First-principles data

cubic GaAs, complex formed by As on the Ga site and Ga on the As site, charge -1, spin 1/2, about C3v symmetry, nucleus: As with 1 Ga at 2.49 Å and 3 As at 2.52 to 2.53 Å, part of the defect, 2.52 Å from the atom with the most spin by HSE06 (remark: this charge is never the stable one) → ⁷⁵As nuclear quadrupole coupling constant -186 MHz, EFG asymmetry parameter η 0.00, net spin within the atom's Voronoi cell 0.150 electrons, s contribution to the site's PAW-sphere spin magnetisation 0.084 electrons, net p-electron spin within the atom's projector augmented-wave sphere 0.030 electrons, d-orbital spin population in the atom's PAW sphere 0.002 electrons